| Compound | Case | Theory | Remark | Result |
|---|---|---|---|---|
| amorphous InGaZnO4 (cooled at 270 K/ps) | O atom (bonded to 2 In and 2 Zn; 3.44 Å from the defect) at an O vacancy (charge 0; the missing O was bonded to 1 In, 1 Ga and 2 Zn; nearest metals Zn at 1.7 Å, Zn at 1.7 Å, Ga at 1.7 Å, In at 2.4 Å and In at 3.4 Å) | r2SCAN meta-GGA | not checked against measurements; a learned potential made the glass; includes a lasting rearrangement of the glass; with the core hole its sign may differ | initial-state O 1s binding-energy shift (relative to its element's mean in the defect-free film) -0.26 eV; initial-state O 1s binding-energy shift (relative to the same atom without the defect) 0.01 eV |
| amorphous In-Ga-Zn-O (In:Ga:Zn = 1:2:1) | O atom (bonded to 2 Ga and 1 Zn; 2.77 Å from the defect) at interstitial H (charge -1; as H on metal; nearest metals Zn at 1.7 Å, Ga at 1.9 Å, Ga at 2.5 Å, Ga at 2.8 Å and Zn at 3.1 Å) | r2SCAN meta-GGA | not checked against measurements; a learned potential made the glass; usually not the lowest form at this charge; includes a lasting rearrangement of the glass; without the cell's charged background, about 0.2 eV higher per unit of positive charge; with the core hole its sign may differ | initial-state O 1s binding-energy shift (relative to its element's mean in the defect-free film) -0.02 eV; initial-state O 1s binding-energy shift (relative to the same atom without the defect) -0.04 eV |
| amorphous In-Ga-Zn-O (In:Ga:Zn = 4:2:3) | O atom (bonded to 2 In and 2 Ga; 3.37 Å from the defect) at an O vacancy holding one H (charge -1; as H on metal; the missing O was bonded to 2 In and 2 Ga; nearest metals In at 1.5 Å, Zn at 1.7 Å, In at 2.3 Å, Ga at 2.8 Å and Ga at 3.7 Å) | r2SCAN meta-GGA | not checked against measurements; a learned potential made the glass; metals trap two of the electrons, and in HSE06 such forms are almost never as stable as charge +1; without the cell's charged background, about 0.2 eV higher per unit of positive charge; with the core hole its sign may differ | initial-state O 1s binding-energy shift (relative to its element's mean in the defect-free film) 0.55 eV; initial-state O 1s binding-energy shift (relative to the same atom without the defect) -0.01 eV |
| amorphous ternary oxide containing indium and gallium in a mole ratio of 1 to 1 | O atom (bonded to 3 In; 3.49 Å from the defect) at interstitial H (charge +1; as a hydroxyl; nearest metals Ga at 2.4 Å, In at 2.6 Å, In at 2.6 Å, In at 2.9 Å and In at 3.2 Å) | r2SCAN meta-GGA | not checked against measurements; a learned potential made the glass; without the cell's charged background, about 0.2 eV higher per unit of positive charge; with the core hole its sign may differ | initial-state O 1s binding-energy shift (relative to its element's mean in the defect-free film) -0.03 eV; initial-state O 1s binding-energy shift (relative to the same atom without the defect) 0.02 eV |
| amorphous ternary oxide containing indium and gallium in a mole ratio of 2 to 1 | O atom (bonded to 2 In and 1 Ga; 3.16 Å from the defect) at an O vacancy holding one H (charge +1; as H on metal; the missing O was bonded to 1 In and 2 Ga; nearest metals Ga at 2.1 Å, Ga at 2.5 Å, In at 3.1 Å, Ga at 3.2 Å and Ga at 3.6 Å) | r2SCAN meta-GGA | not checked against measurements; a learned potential made the glass; without the cell's charged background, about 0.2 eV higher per unit of positive charge; with the core hole its sign may differ | initial-state O 1s binding-energy shift (relative to its element's mean in the defect-free film) -0.08 eV; initial-state O 1s binding-energy shift (relative to the same atom without the defect) -0.05 eV |
| amorphous In-Ga-Zn oxide (In:Ga:Zn = 2:1:1) | O atom (bonded to 2 In and 2 Zn; 3.91 Å from the defect) at an O vacancy holding one H (charge +1; as H on metal; the missing O was bonded to 2 In and 1 Ga; nearest metals In at 2.1 Å, In at 2.4 Å, Zn at 2.6 Å, Ga at 2.7 Å and Zn at 3.1 Å) | r2SCAN meta-GGA | not checked against measurements; a learned potential made the glass; without the cell's charged background, about 0.2 eV higher per unit of positive charge; with the core hole its sign may differ | initial-state O 1s binding-energy shift (relative to its element's mean in the defect-free film) -0.30 eV; initial-state O 1s binding-energy shift (relative to the same atom without the defect) 0.14 eV |
| amorphous In-Ga-Zn-O (In:Ga:Zn = 2:3:1) | O atom (neighbours Zn at 1.96 Å (which has 4 O), Zn at 2.02 Å (4 O), In at 2.15 Å (5 O), In at 2.20 Å (5 O)), defect-free, melt-quenched sample 1 | r2SCAN meta-GGA | not checked against measurements; a learned potential made the glass | initial-state O 1s binding-energy shift (relative to its element's mean in the defect-free film) 0.33 eV |
| amorphous In-Ga-Zn-O (In:Ga:Zn = 2:2:1) | O atom (bonded to 2 In and 1 Ga; 2.97 Å from the defect) at interstitial H (charge -1; as H on metal; nearest metals In at 1.7 Å, Ga at 2.5 Å, Ga at 2.6 Å, Ga at 3.3 Å and Ga at 3.3 Å) | r2SCAN meta-GGA | not checked against measurements; a learned potential made the glass; the structure isn't a minimum in HSE06; usually not the lowest form at this charge; without the cell's charged background, about 0.2 eV higher per unit of positive charge; with the core hole its sign may differ | initial-state O 1s binding-energy shift (relative to its element's mean in the defect-free film) -0.29 eV; initial-state O 1s binding-energy shift (relative to the same atom without the defect) -0.19 eV |
| amorphous ternary oxide containing gallium and zinc in a mole ratio of 1 to 1 | O atom (bonded to 1 Ga and 2 Zn; 3.43 Å from the defect) at interstitial H (charge -1; as H on metal; nearest metals Ga at 1.6 Å, Ga at 2.2 Å, Ga at 3.0 Å, Zn at 3.1 Å and Zn at 3.3 Å) | r2SCAN meta-GGA | not checked against measurements; a learned potential made the glass; usually not the lowest form at this charge; without the cell's charged background, about 0.2 eV higher per unit of positive charge; with the core hole its sign may differ | initial-state O 1s binding-energy shift (relative to its element's mean in the defect-free film) -0.23 eV; initial-state O 1s binding-energy shift (relative to the same atom without the defect) 0.05 eV |
| amorphous In-Ga-Zn-O (In:Ga:Zn = 1:3:6) | O atom (of a hydroxyl; neighbours Ga at 2.06 Å (which has 5 O), Zn at 2.07 Å (4 O), In at 2.36 Å (5 O); H at 0.976 Å; 0.98 Å from the defect) at an O vacancy holding two H (charge +2; as one H on metal and a hydroxyl; the missing O was bonded to 1 In, 1 Ga and 1 Zn; nearest metals Ga at 2.1 Å, Zn at 2.5 Å, In at 2.7 Å, Zn at 3.3 Å and Ga at 3.5 Å) | r2SCAN meta-GGA | not checked against measurements; a learned potential made the glass; without the cell's charged background, about 0.2 eV higher per unit of positive charge; with the core hole its sign may differ | initial-state O 1s binding-energy shift (relative to its element's mean in the defect-free film) 0.84 eV; initial-state O 1s binding-energy shift (relative to the same atom without the defect) 1.51 eV |
| amorphous In-Ga-Zn oxide (In:Ga:Zn = 3:1:2) | O atom (bonded to 2 In and 2 Zn; 3.53 Å from the defect) at an O vacancy holding one H (charge +1; as H on metal; the missing O was bonded to 3 In; nearest metals In at 2.0 Å, In at 2.3 Å, In at 2.5 Å, Zn at 3.6 Å and In at 3.7 Å) | r2SCAN meta-GGA | not checked against measurements; a learned potential made the glass; without the cell's charged background, about 0.2 eV higher per unit of positive charge; with the core hole its sign may differ | initial-state O 1s binding-energy shift (relative to its element's mean in the defect-free film) -0.46 eV; initial-state O 1s binding-energy shift (relative to the same atom without the defect) -0.53 eV |
| amorphous Ga-Zn oxide (Ga:Zn = 5:1) | O atom (bonded to 3 Ga; 3.94 Å from the defect) at an O vacancy (charge +2; the missing O was bonded to 4 Ga; nearest metals Ga at 1.9 Å, Ga at 2.1 Å, Ga at 2.2 Å, Ga at 2.4 Å and Ga at 3.6 Å) | r2SCAN meta-GGA | not checked against measurements; a learned potential made the glass; without the cell's charged background, about 0.2 eV higher per unit of positive charge; with the core hole its sign may differ | initial-state O 1s binding-energy shift (relative to its element's mean in the defect-free film) 0.33 eV; initial-state O 1s binding-energy shift (relative to the same atom without the defect) 0.28 eV |
| amorphous In-Ga-Zn-O (In:Ga:Zn = 2:1:2) | O atom (bonded to 2 In and 2 Zn; 2.99 Å from the defect) at an O vacancy holding one H (charge +1; as H on metal; the missing O was bonded to 1 In, 1 Ga and 1 Zn; nearest metals Ga at 1.8 Å, Zn at 1.9 Å, In at 2.2 Å, In at 3.5 Å and Ga at 3.5 Å) | r2SCAN meta-GGA | not checked against measurements; a learned potential made the glass; without the cell's charged background, about 0.2 eV higher per unit of positive charge; with the core hole its sign may differ | initial-state O 1s binding-energy shift (relative to its element's mean in the defect-free film) 0.00 eV; initial-state O 1s binding-energy shift (relative to the same atom without the defect) 0.27 eV |
| amorphous In-Ga-Zn-O (In:Ga:Zn = 1:1:2) | O atom (bonded to 2 In and 2 Zn; 3.03 Å from the defect) at interstitial H (charge +1; as a hydroxyl; nearest metals Ga at 2.4 Å, Zn at 2.5 Å, Zn at 2.6 Å, Zn at 2.8 Å and Ga at 2.9 Å) | r2SCAN meta-GGA | not checked against measurements; a learned potential made the glass; without the cell's charged background, about 0.2 eV higher per unit of positive charge; with the core hole its sign may differ | initial-state O 1s binding-energy shift (relative to its element's mean in the defect-free film) 0.54 eV; initial-state O 1s binding-energy shift (relative to the same atom without the defect) 0.09 eV |
| amorphous-phase Ga2O3 | O atom (bonded to 3 Ga; 3.27 Å from the defect) (the higher in shift of 2 such) at interstitial H (charge +1; as a hydroxyl; nearest metals Ga at 2.4 Å, Ga at 2.5 Å, Ga at 2.6 Å, Ga at 2.7 Å and Ga at 3.2 Å) | r2SCAN meta-GGA | not checked against measurements; a learned potential made the glass; without the cell's charged background, about 0.2 eV higher per unit of positive charge; with the core hole its sign may differ | initial-state O 1s binding-energy shift (relative to its element's mean in the defect-free film) 0.10 eV; initial-state O 1s binding-energy shift (relative to the same atom without the defect) 0.27 eV |
| amorphous ternary oxide containing indium and zinc in a mole ratio of 2 to 1 | O atom (bonded to 3 In; 3.47 Å from the defect) at interstitial H (charge -1; as H on metal; nearest metals In at 1.9 Å, In at 1.9 Å, In at 3.0 Å, In at 3.1 Å and In at 3.4 Å) | r2SCAN meta-GGA | not checked against measurements; a learned potential made the glass; the structure isn't a minimum in HSE06; usually not the lowest form at this charge; without the cell's charged background, about 0.2 eV higher per unit of positive charge; with the core hole its sign may differ | initial-state O 1s binding-energy shift (relative to its element's mean in the defect-free film) -0.10 eV; initial-state O 1s binding-energy shift (relative to the same atom without the defect) 0.04 eV |
| amorphous In-Ga-Zn-O (In:Ga:Zn = 1:1:4) | O atom (bonded to 4 Zn; 3.06 Å from the defect) at an O vacancy holding one H (charge +1; as H on metal; the missing O was bonded to 1 In and 2 Zn; nearest metals Zn at 1.8 Å, In at 2.0 Å, Zn at 3.0 Å, Zn at 3.1 Å and Ga at 3.1 Å) | r2SCAN meta-GGA | not checked against measurements; a learned potential made the glass; without the cell's charged background, about 0.2 eV higher per unit of positive charge; with the core hole its sign may differ | initial-state O 1s binding-energy shift (relative to its element's mean in the defect-free film) 0.02 eV; initial-state O 1s binding-energy shift (relative to the same atom without the defect) 0.12 eV |
| amorphous ternary oxide containing indium and gallium in a mole ratio of 3 to 1 | O atom (bonded to 4 In; 2.78 Å from the defect) at an O vacancy (charge +2; the missing O was bonded to 2 In and 1 Ga; nearest metals In at 2.4 Å, In at 2.5 Å, Ga at 3.0 Å, In at 3.2 Å and Ga at 3.4 Å) | r2SCAN meta-GGA | not checked against measurements; a learned potential made the glass; without the cell's charged background, about 0.2 eV higher per unit of positive charge; with the core hole its sign may differ | initial-state O 1s binding-energy shift (relative to its element's mean in the defect-free film) 0.39 eV; initial-state O 1s binding-energy shift (relative to the same atom without the defect) 0.26 eV |
| amorphous In-Ga-Zn-O (In:Ga:Zn = 5:1:6) | O atom (bonded to 1 In, 1 Ga and 2 Zn; 3.06 Å from the defect) at an O vacancy (charge 0; the missing O was bonded to 3 In and 1 Zn; nearest metals In at 1.5 Å, Zn at 1.8 Å, In at 2.3 Å, In at 2.9 Å and Zn at 3.3 Å) | r2SCAN meta-GGA | not checked against measurements; a learned potential made the glass; with the core hole its sign may differ | initial-state O 1s binding-energy shift (relative to its element's mean in the defect-free film) 0.02 eV; initial-state O 1s binding-energy shift (relative to the same atom without the defect) 0.16 eV |
| amorphous In-Zn oxide (In:Zn = 1:1) | O atom (bonded to 3 In and 1 Zn; 3.87 Å from the defect) at interstitial H (charge -1; as a hydroxyl; nearest metals In at 2.6 Å, In at 2.6 Å, Zn at 2.7 Å, In at 2.7 Å and Zn at 2.7 Å) | r2SCAN meta-GGA | not checked against measurements; a learned potential made the glass; the structure isn't a minimum in HSE06; it may ionize in a larger cell; metals trap two of the electrons, and in HSE06 such forms are almost never as stable as charge +1; includes a lasting rearrangement of the glass; without the cell's charged background, about 0.2 eV higher per unit of positive charge; with the core hole its sign may differ | initial-state O 1s binding-energy shift (relative to its element's mean in the defect-free film) 0.29 eV; initial-state O 1s binding-energy shift (relative to the same atom without the defect) -0.25 eV |
| amorphous In-Zn oxide (In:Zn = 1:5) | O atom (neighbours Zn at 1.92 Å (which has 4 O), Zn at 1.94 Å (4 O), Zn at 1.95 Å (4 O), Zn at 2.14 Å (4 O); 2.42 Å from the defect) at interstitial H (charge -1; as H on metal; nearest metals Zn at 1.6 Å, Zn at 1.7 Å, Zn at 2.7 Å, Zn at 2.7 Å and Zn at 2.8 Å) | r2SCAN meta-GGA | not checked against measurements; a learned potential made the glass; usually not the lowest form at this charge; without the cell's charged background, about 0.2 eV higher per unit of positive charge; with the core hole its sign may differ | initial-state O 1s binding-energy shift (relative to its element's mean in the defect-free film) -0.24 eV; initial-state O 1s binding-energy shift (relative to the same atom without the defect) -0.62 eV |
| amorphous ternary oxide containing indium and gallium in a mole ratio of 1 to 2 | O atom (bonded to 1 In and 2 Ga; 3.98 Å from the defect) at interstitial H (charge +1; as a hydroxyl; nearest metals Ga at 2.5 Å, Ga at 2.5 Å, Ga at 2.7 Å, Ga at 3.3 Å and Ga at 3.5 Å) | r2SCAN meta-GGA | not checked against measurements; a learned potential made the glass; without the cell's charged background, about 0.2 eV higher per unit of positive charge; with the core hole its sign may differ | initial-state O 1s binding-energy shift (relative to its element's mean in the defect-free film) -0.57 eV; initial-state O 1s binding-energy shift (relative to the same atom without the defect) 0.09 eV |
| amorphous In-Ga-Zn-O (In:Ga:Zn = 3:2:1) | O atom (bonded to 2 In and 1 Ga; 2.14 Å from the defect) at an O vacancy (charge 0; the missing O was bonded to 3 In and 1 Ga; nearest metals Ga at 1.4 Å, In at 1.8 Å, In at 2.3 Å, In at 2.9 Å and Ga at 3.7 Å) | r2SCAN meta-GGA | not checked against measurements; a learned potential made the glass; the structure isn't a minimum in HSE06; with the core hole its sign may differ | initial-state O 1s binding-energy shift (relative to its element's mean in the defect-free film) 0.24 eV; initial-state O 1s binding-energy shift (relative to the same atom without the defect) 0.11 eV |
| amorphous In-Ga-Zn-O (In:Ga:Zn = 4:1:1) | O atom (bonded to 3 In and 1 Zn; 2.68 Å from the defect) at interstitial H (charge -1; as H on metal; nearest metals In at 1.9 Å, Zn at 2.0 Å, In at 2.0 Å, Ga at 3.2 Å and In at 3.5 Å) | r2SCAN meta-GGA | not checked against measurements; a learned potential made the glass; usually not the lowest form at this charge; without the cell's charged background, about 0.2 eV higher per unit of positive charge; with the core hole its sign may differ | initial-state O 1s binding-energy shift (relative to its element's mean in the defect-free film) 0.08 eV; initial-state O 1s binding-energy shift (relative to the same atom without the defect) -0.03 eV |